DFT results

Compound, Symmetry, System, Functional, Remark, Result
monoclinic HfO2, P21/c, "Mn on Hf's site, charge +1, spin 2, about C1 symmetry, nucleus: O with 1 Mn at 2.07 Å and 3 Hf at 2.20 to 2.54 Å, 2.07 Å from the atom with the most spin", r2SCAN on HSE06 geometries, the ground state is unsure; in a test radical the isotropic part was over 25% off the all-electron value, isotropic ¹⁷O hyperfine coupling a -5.40 MHz; axial ¹⁷O hyperfine coupling b (A∥ = a + 2b) -4.23 MHz
low quartz (SiO2), -, "vanadium dopant on a Si site, charge -1, spin 1, about C2 symmetry, nucleus: O with 2 Si at 1.61 to 1.63 Å, 4.04 Å from the atom with the most spin, mean of 2 alike", DD-PBE0 on HSE06 geometries, -, isotropic ¹⁷O hyperfine coupling a -0.29 MHz; axial ¹⁷O hyperfine coupling b (A∥ = a + 2b) -0.20 MHz; quadrupole coupling eQVzz/h of ¹⁷O -5.26 MHz; net spin on the atom (in its Voronoi cell) 0.001 electrons